DFT results

GeAs (R3m) / r2SCAN+rVV10 / ε″ (interband, 3 eV) 19 / ε″ (interband, 5 eV) 12
Fe3GaN (R-3m) / r²SCAN / ε″ (interband, 0.5 eV) 56 / ε″ (interband, 0.75 eV) 48 / ε″ (interband, 1 eV) 31 / ε″ (interband, 1.25 eV) 25 / ε″ (interband, 1.5 eV) 21 / ε″ (interband, 2 eV) 17
Pd4Cu3Zn2 (P-3m1) / r²SCAN / ε″ (interband, 0.5 eV) 28 / ε″ (interband, 0.75 eV) 11 / ε″ (interband, 1 eV) 13 / ε″ (interband, 1.25 eV) 26 / ε″ (interband, 1.5 eV) 26 / ε″ (interband, 2 eV) 14
SrPdZn2In (Imm2) / r²SCAN / ε″ (interband, 3 eV) 4.6 / ε″ (interband, 5 eV) 4.1
Tc8N (P-3m1) / r²SCAN / ε″ (interband, 0.5 eV) 140 / ε″ (interband, 0.75 eV) 73 / ε″ (interband, 1 eV) 50 / ε″ (interband, 1.25 eV) 37 / ε″ (interband, 1.5 eV) 34 / ε″ (interband, 2 eV) 34
YCu9Si2 (I41/amd) / r²SCAN / ε″ (interband, 3 eV) 12 / ε″ (interband, 5 eV) 7.1
BaPdAl3 (Cmcm) / r²SCAN / ε″ (interband, 0.5 eV) 69 / ε″ (interband, 0.75 eV) 58 / ε″ (interband, 1 eV) 41 / ε″ (interband, 1.25 eV) 29 / ε″ (interband, 1.5 eV) 23 / ε″ (interband, 2 eV) 14
Hf2Pd9Ga (P4/mmm) / r²SCAN / ε″ (interband, 0.5 eV) 32 / ε″ (interband, 0.75 eV) 20 / ε″ (interband, 1 eV) 17 / ε″ (interband, 1.25 eV) 15 / ε″ (interband, 1.5 eV) 21 / ε″ (interband, 2 eV) 36
Ag8Au2Sn (C2/m) / r²SCAN / ε″ (interband, 0.5 eV) 118 / ε″ (interband, 0.75 eV) 61 / ε″ (interband, 1 eV) 37 / ε″ (interband, 1.25 eV) 23 / ε″ (interband, 1.5 eV) 14 / ε″ (interband, 2 eV) 7.5
Ti2Ni2SnSb (R3m) / r²SCAN / ε″ (interband, 3 eV) 16 / ε″ (interband, 5 eV) 8.7
Y3Ru2Rh (Cmmm) / r²SCAN / ε″ (interband, 3 eV) 9.8 / ε″ (interband, 5 eV) 9.8
Sr2Pd3AgSb4 (P-4m2) / r²SCAN / ε″ (interband, 0.5 eV) 68 / ε″ (interband, 0.75 eV) 44 / ε″ (interband, 1 eV) 32 / ε″ (interband, 1.25 eV) 22 / ε″ (interband, 1.5 eV) 12 / ε″ (interband, 2 eV) 6.2
LiSn2SbTe4 (P2/m) / r2SCAN+rVV10 / ε″ (interband, 3 eV) 13 / ε″ (interband, 5 eV) 3.9
SrY4Au5 (P4/mmm) / r²SCAN / ε″ (interband, 3 eV) 7.6 / ε″ (interband, 5 eV) 6.2
YPt9Al2 (P4/mmm) / r²SCAN / ε″ (interband, 0.5 eV) 35 / ε″ (interband, 0.75 eV) 46 / ε″ (interband, 1 eV) 47 / ε″ (interband, 1.25 eV) 28 / ε″ (interband, 1.5 eV) 22 / ε″ (interband, 2 eV) 32
rock-salt LaSb (Fm-3m) / r2SCAN+rVV10 / ε″ (interband, 0.5 eV) 6.3 / ε″ (interband, 0.75 eV) 12 / ε″ (interband, 1 eV) 11 / ε″ (interband, 1.25 eV) 12 / ε″ (interband, 1.5 eV) 11 / ε″ (interband, 2 eV) 9.0
Zr4ZnGeC2 (P-6m2) / r²SCAN / ε″ (interband, 0.5 eV) 64 / ε″ (interband, 0.75 eV) 46 / ε″ (interband, 1 eV) 40 / ε″ (interband, 1.25 eV) 23 / ε″ (interband, 1.5 eV) 14 / ε″ (interband, 2 eV) 17
Pt2AuIn (I4/mmm) / r²SCAN / ε″ (interband, 3 eV) 11 / ε″ (interband, 5 eV) 6.1
LiYPt2Ga2 (P-3m1) / r²SCAN / ε″ (interband, 3 eV) 9.2 / ε″ (interband, 5 eV) 6.7
Pd6Cu2Zn (Fmmm) / r²SCAN / ε″ (interband, 3 eV) 9.6 / ε″ (interband, 5 eV) 6.0
Hf2CN (P4/mmm) / r²SCAN / ε″ (interband, 3 eV) 4.3 / ε″ (interband, 5 eV) 7.0
Sc3CoPd (Fmmm) / r²SCAN / ε″ (interband, 3 eV) 14 / ε″ (interband, 5 eV) 7.8
Mn2Si (I4/mmm) / r²SCAN / ε″ (interband, 3 eV) 20 / ε″ (interband, 5 eV) 8.3
Mn3FeIr4 (Pmmm) / r²SCAN / ε″ (interband, 0.5 eV) 42 / ε″ (interband, 0.75 eV) 34 / ε″ (interband, 1 eV) 32 / ε″ (interband, 1.25 eV) 37 / ε″ (interband, 1.5 eV) 41 / ε″ (interband, 2 eV) 47
Ca2Cu4AuAs3 (P-4m2) / r²SCAN / ε″ (interband, 3 eV) 12 / ε″ (interband, 5 eV) 6.8
ScNbP (Pnma) / r²SCAN / ε″ (interband, 3 eV) 13 / ε″ (interband, 5 eV) 9.6
La6Ge2Te3S (C2/m) / r2SCAN+rVV10 / ε″ (interband, 0.5 eV) 6.6 / ε″ (interband, 0.75 eV) 3.5 / ε″ (interband, 1 eV) 3.4 / ε″ (interband, 1.25 eV) 7.4 / ε″ (interband, 1.5 eV) 8.9 / ε″ (interband, 2 eV) 6.4
BaAl3 (Pmma) / r²SCAN / ε″ (interband, 0.5 eV) 55 / ε″ (interband, 0.75 eV) 36 / ε″ (interband, 1 eV) 32 / ε″ (interband, 1.25 eV) 30 / ε″ (interband, 1.5 eV) 28 / ε″ (interband, 2 eV) 25
DyPdTl (P-62m) / r²SCAN / ε″ (interband, 0.5 eV) 36 / ε″ (interband, 0.75 eV) 31 / ε″ (interband, 1 eV) 36 / ε″ (interband, 1.25 eV) 24 / ε″ (interband, 1.5 eV) 24 / ε″ (interband, 2 eV) 19
Eu3S4 (I-43d) / r²SCAN / ε″ (interband, 0.5 eV) 15 / ε″ (interband, 0.75 eV) 7.2 / ε″ (interband, 1 eV) 2.4 / ε″ (interband, 1.25 eV) 4.9 / ε″ (interband, 1.5 eV) 3.9 / ε″ (interband, 2 eV) 1.0
Mo4Rh2Ir3 (C2/m) / r²SCAN / ε″ (interband, 3 eV) 29 / ε″ (interband, 5 eV) 11
Ca5Ir2Zn5 (C2/m) / r²SCAN / ε″ (interband, 3 eV) 9.5 / ε″ (interband, 5 eV) 3.2